Simulation summary

Calculations on the gas-phase protolysis MoO2Cl2 + H2O2 → MoO2(OOH)Cl + HCl with PW6B95-D3(BJ)//ωB97X-D3(BJ) (remark: the same calculation in ωB97M-V missed its lab check on activation energies) yield an activation enthalpy at 298 K (from separated reactants, singlet path) of 45.9 kJ/mol.
With r2SCAN-D4//ωB97X-D3(BJ), we obtain for the bimolecular gas-phase exchange ZrCl4 + Zn(C2H5)2 → Zr(C2H5)Cl3 + Zn(C2H5)Cl (remark: not checked against measurements; the saddle lies below the separated products) an activation enthalpy at 298 K (from separated reactants, singlet path) of -17.8 kJ/mol.
With ωB97M-V//ωB97X-D3(BJ), we obtain for vapor-phase SiH2 insertion into a bond of SiCl4 producing SiH2ClSiCl3 (remark: this method missed its lab check on activation energies) an activation enthalpy at 298 K (from separated reactants, singlet path) of -5.1 kJ/mol.
With ωB97M-V//ωB97X-D3(BJ), we obtain for the gas-phase abstraction Ru(EtCp)(dmpd) + CH3 → Ru(cyclo[C(CHCH3)CHCHCHCH])(dmpd) + CH4 (dmpd: 2,4-dimethylpentadienyl) (remark: this method missed its lab check on activation energies) an activation enthalpy at 298 K (from separated reactants, doublet path) of 38.1 kJ/mol.
With r2SCAN-D4//PBE0-D3(BJ), we obtain for the gas-phase reaction Cu(NMe2) → CuH + MeN=CH2 (remark: not checked against measurements) an activation enthalpy at 298 K (one step) of 139.1 kJ/mol.
Calculations on the gas-phase reaction SnCl3(OiPr) → SnHCl3 + Me2CO with r2SCAN-D4//PBE0-D3(BJ) (remark: not checked against measurements) yield an activation enthalpy at 298 K (one step) of 166.0 kJ/mol.
With r2SCAN-D4//ωB97X-D3(BJ), we obtain for the gas-phase reaction CH3C(O)OH + Si(OH)(OSiH3)3 → H2O + Si(OSiH3)3(OC(O)(CH3)) (second reactant: a molecular model of a lone silanol; surface modeled: silica) (remark: not checked against measurements) an activation enthalpy at 298 K (from separated reactants, singlet path) of 16.1 kJ/mol.
With CCSD(T)//ωB97M-V, we obtain for the gas-phase reaction Zr(iPr)4 → ZrH(iPr)3 + propene (remark: not checked against measurements; the saddle lies below the separated products) an activation enthalpy at 298 K (one step) of 99.1 kJ/mol.
With CCSD(T)//PBE0-D3(BJ), we obtain for the gas-phase reaction Rh(EtCp)(cod) + H2 → RhH(cod) + EtCpH (cod: 1,5-cyclooctadiene) (remark: not checked against measurements; the saddle lies below the separated products; oxidative addition wasn't searched) an activation enthalpy at 298 K (one step, from separated reactants) of 171.8 kJ/mol.
Calculations on the gas-phase reaction Al(CH3CH(CH2)CH3)2(EtCp) → AlH(CH3CH(CH2)CH3)(EtCp) + CH3C(CH2)CH3 with RPBE//PBE0-D3(BJ) (remark: the same calculation in ωB97M-V missed its lab check on main-group barriers) yield an activation enthalpy at 298 K (one step) of 113.5 kJ/mol.
With ωB97M-V//PBE0-D3(BJ), we obtain for the gas-phase reaction InEtCl2 → InHCl2 + C2H4 (remark: not checked against measurements) an activation enthalpy at 298 K (one step) of 204.3 kJ/mol, a Gibbs energy of activation at 298 K and 1 bar (one step) of 210 kJ/mol, a Gibbs energy of activation at 500 K and 1 bar (one step) of 212 kJ/mol and a Gibbs energy of activation at 700 K and 1 bar (one step) of 214 kJ/mol.
Calculations on the gas-phase silylation CuCl + SiH4 → Cu(SiH3) + HCl with PBE0-D3(BJ)//ωB97X-D3(BJ) (remark: not checked against measurements) yield an activation enthalpy at 298 K (from separated reactants, singlet path) of 64.3 kJ/mol.
Calculations on the gas-phase reaction Al(CH3O)I2 → AlHI2 + HCHO with rev-vdW-DF2//PBE0-D3(BJ) (remark: the same calculation in ωB97M-V missed its lab check on main-group barriers; the saddle lies below the separated products) yield an activation enthalpy at 298 K (one step) of 168.2 kJ/mol.
With CCSD(T)//PBE0-D3(BJ), we obtain for the gas-phase reaction SnMe3(NHEt) → SnHMe3 + HN=CHMe (remark: not checked against measurements) an activation enthalpy at 298 K (one step) of 244.8 kJ/mol.
With PBE0-D3(BJ), we obtain for the gas-phase reaction Mg(OiPr)2 → MgH(OiPr) + Me2CO (remark: not checked against measurements; the saddle lies below the separated products) an activation enthalpy at 298 K (one step) of 112.2 kJ/mol and an activation entropy at 298 K and 1 bar (one step) of 1 J/(mol K).
Calculations on the gas-phase reaction SnH3(tBu) → SnH4 + Me2C=CH2 with CCSD(T)//PBE0-D3(BJ) (remark: not checked against measurements) yield an activation enthalpy at 298 K (one step) of 345.1 kJ/mol.
With PW6B95-D3(BJ)//ωB97X-D3(BJ) (ωB97X-V for some structures), we obtain for the gas-phase reaction MoCl5 + SiH3NHSiH3 → Mo(N(SiH3)2)Cl4 + HCl (second reactant: a molecular model of an imide bridge; surface modeled: silicon nitride) (remark: not checked against measurements) an activation enthalpy at 298 K (from separated reactants, doublet path) of 25.0 kJ/mol.
Calculations on the gas-phase reaction MoOCl3 + H2 → Mo(O)HCl2 + HCl with ωB97M(2)//PBE0-D3(BJ) (remark: not checked against measurements) yield an activation enthalpy at 298 K (one step, from separated reactants) of 100.6 kJ/mol.
Calculations on gas-phase silyl group transfer between RhH(CO)4 and SiH4 producing Rh(SiH3)(CO)4 and H2 with CCSD(T)//ωB97X-D3(BJ) (remark: not checked against measurements; its basis overbinds saddles with such heavy atoms, so the barrier is probably too low) yield an activation enthalpy at 298 K (from separated reactants, singlet path) of 219.2 kJ/mol.
Calculations on the gas-phase reaction Al(iPr-amd)Cl2 → AlHCl2 + CH3CH(CH3)NC(CH3)NC(CH3)CH3 (iPr-amd: N,N'-diisopropylacetamidinate) with ωB97M-V//PBE0-D3(BJ) (remark: this method missed its lab check on main-group barriers; the saddle lies below the separated products; a bond opens before this saddle, over an unknown barrier) yield an activation enthalpy at 298 K (one step) of 186.4 kJ/mol.
With PBE0-D3(BJ), we obtain for the gas-phase reaction Ge(OtBu)2 → Ge(OH)(OtBu) + Me2C=CH2 (remark: not checked against measurements) an activation enthalpy at 298 K (one step) of 225.2 kJ/mol and an activation entropy at 298 K and 1 bar (one step) of 11 J/(mol K).
Calculations on gas-phase CH3CH2I activation by Mo(CO)5 through oxidative addition to yield Mo(C2H5)I(CO)5 with PBE0-D3(BJ)//ωB97X-D3(BJ) (remark: the same calculation in ωB97M-V missed its lab check on activation energies; backside and radical paths weren't searched) yield an activation enthalpy at 298 K (from separated reactants, singlet path) of 55.0 kJ/mol.
With ωB97M(2)//PBE0-D3(BJ), we obtain for the gas-phase reaction GaMe2(NiPr2) → GaHMe2 + iPrN=CMe2 (remark: not checked against measurements) an activation enthalpy at 298 K (one step) of 137.7 kJ/mol.
With ωB97M-V//ωB97X-D3(BJ), we obtain for the gas-phase reaction RuO4 + HOSiH2OSiH2OH → RuO3(OSiH2OSiH2OH)(OH) (second reactant: a molecular model of a pair of neighbouring silanols; surface modeled: silica) (remark: not checked against measurements; a proton relay through the neighboring OH wasn't searched, and can be far lower) an activation enthalpy at 298 K (from separated reactants, singlet path) of 110.4 kJ/mol.
With r2SCAN-D4//ωB97X-D3(BJ), we obtain for the gas-phase reaction MoO2Br2 + cyclo[OSiH2OSiH2] → MoO2(OSiH2OSiH2Br)Br (second reactant: a molecular model of a siloxane ring of two Si; surface modeled: silica) (remark: not checked against measurements) an activation enthalpy at 298 K (from separated reactants, singlet path) of -0.6 kJ/mol.
Calculations on the gas-phase reaction TaHCl4 → TaCl3 + HCl with ωB97M(2)//PBE0-D3(BJ) (remark: not checked against measurements; the program warned about an electronic state) yield an activation enthalpy at 298 K (one step) of 241.6 kJ/mol.
With ωB97M-V//ωB97X-D3(BJ), we obtain for the protonolysis reaction WF6 + CH3CH(CH3)OH → W(CH3CH(CH3)O)F5 + HF in the gas phase (remark: this method missed its lab check on activation energies) an activation enthalpy at 298 K (from separated reactants, singlet path) of 47.6 kJ/mol.
Calculations on the gas-phase reaction SiH3(iPr) → SiH2 + C3H8 with ωB97M-V//PBE0-D3(BJ) (remark: this method missed its lab check) yield an activation enthalpy at 298 K (one step) of 284.3 kJ/mol, a Gibbs energy of activation at 298 K and 1 bar (one step) of 283 kJ/mol, a Gibbs energy of activation at 500 K and 1 bar (one step) of 282 kJ/mol and a Gibbs energy of activation at 700 K and 1 bar (one step) of 282 kJ/mol.
With CCSD(T)//PBE0-D3(BJ), we obtain for the gas-phase reaction Al(C2H5)Cl2 → AlHCl2 + C2H4 (remark: the same calculation in ωB97M-V missed its lab check on main-group barriers) an activation enthalpy at 298 K (one step) of 157.5 kJ/mol.
With r2SCAN-D4//PBE0-D3(BJ), we obtain for the gas-phase reaction ZrCp(NMe2)3 + H2O → Zr(NMe2)3(OH) + CpH (remark: not checked against measurements; the barrier from the reactants' complex may be much higher) an activation enthalpy at 298 K (one step, from separated reactants) of 54.6 kJ/mol.
With r2SCAN-D4//ωB97X-D3(BJ), we obtain for vapor-phase SiCl2 insertion into a bond of TiF4 producing Ti(SiCl2F)F3 (remark: the same calculation in ωB97M-V missed its lab check on activation energies; a lower saddle may exist) an activation enthalpy at 298 K (from separated reactants, singlet path) of -12.1 kJ/mol.
With ωB97M(2)//PBE0-D3(BJ), we obtain for the gas-phase reaction Mg(OEt)2 + H2O → Mg(OH)(OEt) + EtOH (remark: not checked against measurements; the saddle lies below the separated products; the reactants first form a complex; the barrier from the reactants' complex may be much higher) an activation enthalpy at 298 K (one step, from separated reactants) of -78.5 kJ/mol.